Simulation summary

Calculations on RbNaTiBr6 (space group P312) with r2SCAN+rVV10 yield a VB1–VB2 splitting of 0.00 eV.
Calculations on Rb2TbDyS4 (space group P2/m) with r2SCAN+rVV10 yield a VB1–VB2 splitting of 0.00 eV.
With r²SCAN, we obtain for Tl2MoO2F4 (space group Ama2) a VB1–VB2 splitting of 0.00 eV.
With r2SCAN+rVV10, we obtain for CsAgHfCl6 (space group P-31c) a VB1–VB2 splitting of 0.00 eV.